| compound | symmetry | system | method | remark | result |
|---|---|---|---|---|---|
| Cs2NaVO4 | P21/m | (010) surface, 9.2 Å film | HSE03+SOC | - | theoretical E$_{gap}$ 4.60 eV |
| CrNbCN | R3m | neutral Cr$_\text{Nb}$, 28-atom cell, chemical potentials of the pure elements | DFT-PBEsol | doubtful | defect formation energy 1.72 eV |
| Pt$_{4}$Au$_{5}$ | I4/mmm | (110) slab, 18.1 Å thick film | DFT-r2SCAN | - | theoretical E$_{gap}$ 0.00 eV |
| MgCuP | F-43m | (110) surface, 4.1 Å film | DFT-HSE06 | - | theoretical E$_{gap}$ 1.15 eV |
| TiTa$_{2}$C$_{2}$ | C2/c | (110) slab, 13.3 Å thick film | DFT-r2SCAN | - | surface energy 3.47 J/m2 |
| Ni$_{3}$GeSi | P$\bar{6}$m2 | (11$\bar{2}$0) slab, 5.7 Å thick film | DFT-r2SCAN | - | average nearest-neighbor distance ⟨d$_{NN}$⟩ 2.321 angstrom; distance between the top and bottom atomic planes of the slab 3.993 angstrom; shortest interatomic contact 2.175 angstrom |
| TaPd3 | P63/mmc | (10-10) surface, 14.2 Å film | DFT-HSE06 | - | E$_{vac}$ − E$_{F}$ 4.76 eV |
| InFeF$_{3}$ | Pm$\bar{3}$m | - | DFT-r2SCAN | - | density of states within about 0.4 eV of the Fermi energy 0.683 states/eV per atom; spin polarization around the Fermi energy -99.93 %; largest on-site spin moment 3.621 μB |
| Mg$_{3}$HfCo$_{8}$ | P3m1 | neutral Hf$_\text{Co}$ (site 4 of 4), 36-atom cell, chemical potentials of the pure elements | SevenNet-0 (machine-learned potential) | - | defect formation energy 0.60 eV |
| RuB2 | Pmmn | Ga substituting for B, 1 in 16 | DFT-r2SCAN | - | substitutional energy 2.21 eV |
| UIr$_{2}$Ge$_{2}$ | P4/nmm | (100) slab, 8.3 Å thick film | DFT-PBEsol | not the ground state | surface energy 1.47 J/m2 |
| Ni$_{3}$Cu$_{5}$In$_{4}$ | P$\bar{3}$m1 | - | r²SCAN+rVV10 | - | theoretical E$_{gap}$ 0.00 eV |
| MgSc$_{4}$In$_{3}$ | Pmma | Zr$_\text{Sc}$ (site 2 of 2), site fraction 1/16 | WC | - | density of states within about 0.4 eV of the Fermi energy 0.849 states/eV per atom |
| V2Ir3Al | P4/mmm | In substituting for Al, 1 in 4 | AM05 | - | density of states within about 0.4 eV of the Fermi energy 0.820 states/eV per atom |
| RuRhZnSn | F$\bar{4}$3m | Al$_\text{Zn}$, site fraction 1/8 | DFT-HSE06 | - | density of states within about 0.4 eV of the Fermi energy 0.217 states/eV per atom |
| Mg$_{2}$SnGeN$_{4}$ | Pmn2$_{1}$ | In$_\text{Sn}$, site fraction 1/4 | DFT-PBEsol | - | substitutional energy 1.74 eV |